At the optB88-vdW//r2SCAN+rVV10 level, the reaction Ru(cymene)(chd) → Ru(cymene)* + chd* (Ru(cymene)(chd) = (1,3-cyclohexadiene)(p-cymene)ruthenium) at a full inhibitor layer of acetylacetone (enol) (bound by Hacac → C5H7O2* + ½ H2; 3.4 per nm²), less one molecule per cell, on bare TiN(100) (1.78 nm² cell) (remark: not checked against measurements; from a constrained structure, not a true saddle; its electronic state is in doubt) shows a ΔE‡ (from the adsorbed state) of 4.99 eV.